DFT results

Calculations on Pd(BF4)F (space group P4/n, no. 85) with HSE06 yield a calculated least direct gap of 3.33 eV.
Calculations on CaCd7Be8O16 (space group I-4, no. 82) with r2SCANh yield a volume of 10.3 Å³/atom.
Calculations on Ta10Al6B (space group P-31m, no. 162) with RPBE (remark: −1.09 eV on another face) yield an adsorption energy of H by RPBE of -0.68 eV.
Calculations on the Ti2Sn (30-32) surface (space group P-62m, no. 189) with r2SCAN yield a work function of 4.05 eV.